Calculated properties

PBEsol ΔSCF on r2SCAN+rVV10 geometries predicts that a Sb atom (in C2H6O2Sb; bonded to 2 O, and to O of the surface) of the adsorbed product of the step O-Sb(OEt)2* + H2O → O-Sb(OH)(OEt)* + EtOH (earlier: Sb(OEt)3 binds at O-H and loses OEt as EtOH) on (101)-oriented α-cristobalite SiO2 with a single-silanol surface concentration of 4.9 × 10¹⁴ cm⁻² (adsorbed at a surface density of 0.61 × 10¹⁴ per cm²) (remark: not checked against measurements; the product may have lower forms; less sure, as electrons probably drifted into a level that the hole pulls down) has a core-level Sb 3d5/2 binding-energy shift (relative to Sb bonded to 3 O in gaseous Sb(OEt)3) of 0.89 eV.

optB88-vdW//rev-vdW-DF2 predicts that Ni(CH2CHCH2)Cp adsorbed on Ni/Si-terminated NiSi(010) (axes b < a < c) (remark: the same calculation in rev-vdW-DF2 missed its lab check) has an E_f vs. gas-phase Ni(CH2CHCH2)Cp of -2.57 eV.

PBEsol on HSE06 geometries gives Mg on C's site next to O on C's site in C (Fd-3m) (charge +1, spin 3/2, about Cs symmetry, nucleus: Mg with 1 O at 1.72 Å and 10 C at 1.87 to 2.58 Å, part of the defect, 2.35 Å from the atom with the most spin) (remark: the ground state is unsure) a CQ(²⁵Mg) of -21.4 MHz and a Voronoi spin population of the atom of 0.133 electrons.

r2SCAN+rVV10//rev-vdW-DF2 gives the elementary step CH2C(O)CHC(O)O* + * → CHC(O)CHC(O)O* + H* on Pt(111) (remark: the same calculation in rev-vdW-DF2 missed its lab check) an activation energy (Ea) relative to the adsorbed reactant state of 0.92 eV.